DFT results

HSE06 gives Ag6CuIn4Ni [Cm] an energy of mixing from Ag3CuIn2 and Ag3NiIn2 in the Amm2 structure of 0.413 meV/atom.
r2SCAN gives PtCoGeSi [Pmn21] a phonon-limited resistivity at 300 K of 24.3 μΩ cm.
PET-OMat-S (machine-learned potential) gives Mo3Nb2W [Cmmm] a lowest optical phonon at the zone centre (negative if imaginary) of 62.30 cm⁻¹.
AM05 predicts that Ni2RhSc3 [P4/mmm] (remark: doubtful: it includes the strain energy of another functional's geometry) has an energy of formation of -0.63 eV/atom.
r2SCAN+SOC gives NbWB2 [Pmc21] a volume of 10.8 Å³/atom.
PBEsol gives Bi2CaO6Sn [R3] a calculated smallest direct gap of 3.137 eV.
SevenNet-0 (machine-learned potential) gives ZrTa2Ti3 [P4/mmm] (remark: doubtful: it relaxed to a cell whose proportions differ from the given one's by over 8%; without LO-TO splitting) a top optical phonon of 151 cm-1.
r2SCAN+rVV10 gives BiSbSeTe2 [P2/m] (uniaxial [010] strain of +1.5%) an energy relative to the unstrained cell of 1.354 meV/atom and a uniaxial stress, positive in tension of 0.894 GPa.